DFT results

When O2 Ru1 (space group I4_1/amd, no. 141) is calculated with DFT-PBE (remark: doubtful: it includes the strain energy of another functional's geometry), the ΔE relative to the rutile structure is 178.5 meV/atom.
When NbO2 (space group Fm-3m) is calculated with DFT-PBE (remark: doubtful: it includes the strain energy of another functional's geometry), the ΔE relative to the rutile structure is 231.3 meV/atom.
When anatase TiO2 (space group I4_1/amd, no. 141) is calculated with Buckingham (force field), the ΔE relative to the rutile structure is 101.1 meV/atom.
When H2 Mg1 (space group Pnma, no. 62) is calculated with DFT (LDA) (remark: doubtful: it includes the strain energy of another functional's geometry), the ΔE relative to the rutile structure is 46.92 meV/atom.